crystal, symmetry, theory, remark, energy of formation [eV/atom]
As3Cd2SbSn2, "C2, no. 5", PBEsol, -, -0.06
AlS2Sn, "R-3m, no. 166", HSE06, doubtful: it includes the strain energy of another functional's geometry, -0.80
Ga2Ge2O7, "C2/m, no. 12", LDA, doubtful: it includes the strain energy of another functional's geometry, -1.92
CN2Nb2Ti, "P-3m1, no. 164", HSE06, -, -1.20
SrZn5, "P6/mmm, no. 191", PBEsol, -, -0.21
Cd4MgO6Zn, "Pm, no. 6", PBEsol, -, -1.27
Cd2MgSSeTe, "Cm, no. 8", PBEsol, -, -0.71
Ba4CaS2Se3, "Cm, no. 8", r2SCAN, -, -2.36
Cu5S4Te, "R3m, no. 160", r2SCAN, -, -0.24
Hg3Se2Te2Zn, "Amm2, no. 38", r2SCAN, -, -0.31
ScIn2Al, P4/mmm, optB88-vdW, -, -0.30
Pd4Se5Te3, "P3m1, no. 156", mBEEF, -, -0.31